DFT results

C_i at the asymmetric Σ17 61.9° (1 -5 5)/(-7 -1 1) GB in fluorite CoSi2, MLFF-screened site, rank 56 out of 107 counting from the most stable, areal solute concentration 0.99 atoms/nm² by DFT (r2SCAN) (remark: not checked against measurements; may depend on the cell's size) => ΔE_seg relative to the lowest-energy bulk site in CoSi2 (negative values favor segregation) 0.85 eV